{"compound": "reduced-density amorphous InGaZnO4 (ρ = 5.53 g cm⁻³)", "system": "O atom (neighbours In at 2.11 Å (which has 6 O), In at 2.16 Å (6 O), In at 2.17 Å (6 O), In at 2.21 Å (6 O)), defect-free, quenched sample 6", "method": "DFT (r2SCAN)", "remark": "not checked against measurements; a learned potential made the glass", "ΔE_B(O 1s, initial state) with respect to the pristine-film O average [eV]": 0.05}
{"compound": "a-SiO2 slab with 4.1 surface OH per nm²", "system": "reaction O-H* + MoCl5 → O-MoCl4* + HCl at a full inhibitor layer of (dimethylamino)trimethylsilane (bound by SiMe3(NMe2) + H* → SiC3H9* + C2H7N; 2.8 per nm²), 1.45 nm² cell, gas at 10 Pa", "method": "transition-state theory on rev-vdW-DF2//r²SCAN+rVV10", "remark": "not checked against measurements; an unconfirmed saddle; one patch of a glass that a learned potential made; the separated products may be too high; the slab has a lower form; with estimated vibrations", "log₁₀ of the net reaction rate per surface site (s⁻¹) at 250 °C, side reactions ignored": -19.2, "log₁₀ of the net reaction rate per surface site (s⁻¹) at 400 °C, side reactions ignored": -15.1, "log₁₀ of the net reaction rate per surface site (s⁻¹) at 550 °C, side reactions ignored": -12.4}